Calculations on gaseous Ir(PH2)F5 with ωB97X-D3(BJ) (remark: spin-contaminated; a ground state's spin is unsure; a species has a lower, rearranged form) yield a permanent dipole moment of 7.97 D.

With r²SCAN+rVV10//rev-vdW-DF2, we obtain for the surface step AlH3* + CuI* → AlH3I* + Cu* on the Al/Cu-terminated (001) surface of η2-CuAl, indexed with b < c < a (remark: the same calculation in rev-vdW-DF2 missed its lab check) an activation energy relative to the separately adsorbed reactants of 0.77 eV.

Calculations on an In-on-Zr substitution (InZr) in monoclinic O2Zr (defect charge of -1) with HSE yield a bond-stretching force constant k between In and its 7th closest O atom of -0.5 eV/Å².

With PBEsol on r²SCAN geometries, we obtain for vacancy-mediated Be diffusion in NNb (space group #187) (Nb-site substitutional–vacancy pair, vacancy also on the Nb site) (remark: the same calculation in r2SCAN missed its lab check) an activation energy of diffusion at a fixed vacancy concentration of 1.56 eV.

Calculations on the reaction of MoO2(NH2)Br with NH3 to form MoO2(NH2)2 and HBr in the gas phase with PW6B95-D3(BJ)//ωB97X-D3(BJ) (remark: the same calculation in ωB97M-V missed its lab check on activation energies; the saddle lies below the separated products) yield a Δ‡H at 298 K (singlet PES, referenced to separated reactants) of 57.8 kJ/mol.

With PBEsol on HSE06 geometries, we obtain for the Sn–Al complex (SnHf–AlHf) in monoclinic HfO2 (charge 0, spin 1/2, about C1 symmetry, nucleus: Al with 6 O at 1.85 to 2.11 Å, part of the defect, 2.11 Å from the atom with the most spin) (remark: a lower, rearranged state exists; the isotropic part lacks core polarization) a ²⁷Al Fermi contact coupling A_iso of -15.3 MHz and a ²⁷Al anisotropic hyperfine constant b (A∥ = a + 2b) of 0.48 MHz.

Calculations on a single V adatom on the Pt(100) surface with transition-state theory on RPBE with r²SCAN+rVV10's prefactor (remark: the same calculation in r2SCAN+rVV10 missed its lab check on barriers; functionals disagree on its spin; the prefactor is assumed, and may be tenfold off; only a scale, as the barrier is under 3 kT) yield an adatom-surface atom exchange rate per path at 25 °C of 4.3e+11 s⁻¹, an adatom-surface atom exchange rate per path at 100 °C of 7.2e+11 s⁻¹, an adatom-surface atom exchange rate per path at 250 °C of 1.3e+12 s⁻¹ and an adatom-surface atom exchange rate per path at 400 °C of 1.8e+12 s⁻¹.

Calculations on SiHCl3 on clean AlN(10-10) (coverage 1.08 per nm², reacted: split into SiHCl2 (on Al and N) and Cl (on Al), 1 Si-Cl bond opened) with HSE06-D3//r²SCAN+rVV10 (remark: not checked against measurements; other products may be lower) yield a reactive adsorption energy E_ads vs. gas-phase adsorbate (more negative = stronger binding) of -4.13 eV.

With HSE, we obtain for the H–Y complex (H_i–Y_Zr) in HfO4Zr (space group #7) (polar orthorhombic phase, Hf and Zr in alternate (001) planes, charge -1, spin 1/2, about C1 symmetry, nucleus: Hf with 7 O at 2.04 to 2.28 Å and 1 H at 2.40 Å, 3.38 Å from the atom with the most spin) (remark: this charge is never the stable one) a site spin magnetisation (Voronoi-cell integration) of 0.028 electrons and a d contribution to the site's PAW-sphere spin magnetisation of 0.028 electrons.

Calculations on an ordered monolayer of the alkyne C10H18 (Ge-H* + R-C≡CH → Ge-CH=CHR*, R = octyl) on H/Ge(111) (1 ML, on-top sites) (1-molecule cell, 3.61 molecules/nm²) with rev-vdW-DF2 (remark: this kind of calculation missed its lab check; such changes were mostly too negative) yield a WF shift vs. uncoated substrate (flat-band vacuum-level step) of -0.87 eV.

Calculations on the previously adsorbate-free (110) face of rutile-structure SnO2 loaded with 7.0 HBr per square nanometer (cell area 1.29 nm²) with r²SCAN+rVV10 (remark: a rebuilt layer, which a real surface needn't reach; sensitive to the slab's thickness) yield an avg. Bader partial charge, added H on 1 O of 0.60 e and a mean H-O bond distance for added H coordinated to 1 O of 1.030 Å.

Calculations on Si2Cl6 adsorbed on Ni-terminated δ-Ni2Si(100) (axes b < a < c) precovered with 1.9 PF3 per nm² (1.05 nm² cell) with rev-vdW-DF2 yield a smallest bond length between Cl of the adsorbate and Ni of the surface of 2.29 Å, a d_max(Cl-Si) within the adsorbate of 2.10 Å and an internal Si-Si bond length of the adsorbate of 2.35 Å.